Calculated properties

Task: estimate the DFT (LDA) result for PdInSb [Fmmm].
Answer: electronic DOS in a window of about ±0.2 eV centered on the Fermi energy 0.359 states/eV per atom

Q: What does DFT-PBEsol give for SnTa [#139] (at the lattice parameters of VSn)?
A: The electronic DOS in a window of about ±0.2 eV centered on the Fermi energy is 0.796 states/eV per atom, the avg. Fermi velocity v_F is 3.979 10⁵ m/s, the intraband plasma frequency ω_p (isotropic average) is 4.803 eV, the basal-plane Drude plasma energy ħω_p is 5.449 eV, the c-axis unscreened plasma energy is 3.133 eV and the direction-averaged resistivity scaling figure of merit (ρ_0λ) is 9.919 10⁻¹⁶ Ω m².

Task: estimate the sX-LDA result for Ga2AgZr [#123].
Answer: electronic DOS in a window of about ±0.2 eV centered on the Fermi energy 0.291 states/eV per atom and avg. Fermi velocity v_F 7.437 10⁵ m/s

Q: What does WC give for AuPdRuV [#47] (remark: doubtful)?
A: The electronic DOS in a window of about ±0.2 eV centered on the Fermi energy is 0.893 states/eV per atom, the avg. Fermi velocity v_F is 2.853 10⁵ m/s, the spin polarisation near the Fermi level is 55.95 % and the maximum atom-resolved spin moment is 1.000 μB.

Task: estimate the DFT-r2SCAN result for Rh2BaP2 [#139].
Answer: electronic DOS in a window of about ±0.2 eV centered on the Fermi energy 0.666 states/eV per atom

Q: What does DFT-PBEsol give for VPd2 [Cmcm]?
A: The electronic DOS in a window of about ±0.2 eV centered on the Fermi energy is 0.787 states/eV per atom, the spin polarisation near the Fermi level is -7.40 %, the VRH shear modulus G is 71.22 GPa, the aggregate Young's modulus Y (VRH) is 192.3 GPa, the maximum atom-resolved spin moment is 0.553 μB and the Poisson's ratio (Hill) is 0.350.

Task: estimate the LAK result for Al2CuSe4 [#111].
Answer: electronic DOS in a window of about ±0.2 eV centered on the Fermi energy 0.597 states/eV per atom

Task: estimate the LAK result for L12 Al3Ti ((001)-plane biaxial strain: +0.5%).
Answer: electronic DOS in a window of about ±0.2 eV centered on the Fermi energy 0.548 states/eV per atom, avg. Fermi velocity v_F 5.477 10⁵ m/s, ΔE vs. the undeformed cell 0.645 meV/atom and ⟨σ_∥⟩ (tension positive) 1.349 GPa

Q: What does r²SCAN+rVV10 give for IrSrGe2 [#166]?
A: The electronic DOS in a window of about ±0.2 eV centered on the Fermi energy is 0.554 states/eV per atom and the avg. Fermi velocity v_F is 4.274 10⁵ m/s.

Q: What does DFT-r2SCAN give for InAu2 [#63] (remark: doubtful: it relaxed to a cell whose proportions differ from the given one's by over 8%)?
A: The electronic DOS in a window of about ±0.2 eV centered on the Fermi energy is 0.309 states/eV per atom, the intraband plasma frequency ω_p (isotropic average) is 7.907 eV and the direction-averaged resistivity scaling figure of merit (ρ_0λ) is 10.40 10⁻¹⁶ Ω m².

Task: estimate the PBEsol+SOC result for Al3NiMn2 [#123].
Answer: electronic DOS in a window of about ±0.2 eV centered on the Fermi energy 0.494 states/eV per atom, maximum atom-resolved spin moment 2.134 μB and highest atom-resolved orbital moment m_L in absolute value 0.029 μB

Task: estimate the DFT-HSE06 result for CdY4La [#123].
Answer: electronic DOS in a window of about ±0.2 eV centered on the Fermi energy 1.146 states/eV per atom, VRH shear modulus G 24.38 GPa, aggregate Young's modulus Y (VRH) 60.55 GPa, single-crystal elastic constant C11 73.98 GPa, single-crystal elastic constant C12 15.21 GPa and single-crystal elastic constant C13 30.79 GPa

Task: estimate the r²SCAN+rVV10 result for Cu3Au-type InNi3 (+1% [110] uniaxial strain).
Answer: electronic DOS in a window of about ±0.2 eV centered on the Fermi energy 0.686 states/eV per atom, avg. Fermi velocity v_F 2.967 10⁵ m/s, spin polarisation near the Fermi level -64.10 %, maximum atom-resolved spin moment 0.359 μB, ΔE vs. the undeformed cell 0.795 meV/atom and uniaxial stress (+ tensile, − compressive) 2.010 GPa

Task: estimate the DFT-PBEsol result for D022 VNi3 [I4/mmm] (-1.5% biaxial strain in the (001) plane).
Answer: electronic DOS in a window of about ±0.2 eV centered on the Fermi energy 0.677 states/eV per atom, avg. Fermi velocity v_F 2.784 10⁵ m/s, ΔE vs. the undeformed cell 5.550 meV/atom and ⟨σ_∥⟩ (tension positive) -5.515 GPa

Task: estimate the DFT-PBEsol result for Al4Mo [#87] (at the lattice parameters of CoAl4).
Answer: electronic DOS in a window of about ±0.2 eV centered on the Fermi energy 0.611 states/eV per atom

Task: estimate the DFT-r2SCAN result for Cu2PtMn [#139] (+3% [110] uniaxial strain).
Answer: electronic DOS in a window of about ±0.2 eV centered on the Fermi energy 0.339 states/eV per atom, avg. Fermi velocity v_F 7.170 10⁵ m/s, spin polarisation near the Fermi level -26.43 %, maximum atom-resolved spin moment 4.093 μB, ΔE vs. the undeformed cell 5.923 meV/atom and uniaxial stress (+ tensile, − compressive) 4.479 GPa